Simulation summary

Q: What does RPBE give for the (001) surface of ThCo2GeAs (space group I4mm) (remark: on the Th side of (001), nearest to Ge)?
A: The E_ads(dissociated N2, adjacent fragments, RPBE) is -1.55 eV.

Task: estimate the RPBE result for the (0001) surface plane of ZrV2Ru5Ge2 (space group R-3m, #166) (remark: on the Zr side of (0001), nearest to Ru and Zr).
Answer: E_ads(dissociated N2, adjacent fragments, RPBE) -2.23 eV

Task: estimate the RPBE result for the (111) surface of PuFeC2 (space group Amm2) (remark: on the PuFe side of (111), nearest to C and Fe).
Answer: E_ads(dissociated N2, adjacent fragments, RPBE) -0.78 eV

Q: What does RPBE give for the (110) surface plane of U2NiC2 (space group I4/mmm, #139) (remark: on (110), nearest to C and U)?
A: The E_ads(dissociated N2, adjacent fragments, RPBE) is -2.08 eV.

Task: estimate the RPBE result for the (001) surface plane of La7Sn3C2 (space group I4/mmm, #139) (remark: on (001), nearest to Sn).
Answer: E_ads(dissociated N2, adjacent fragments, RPBE) -0.46 eV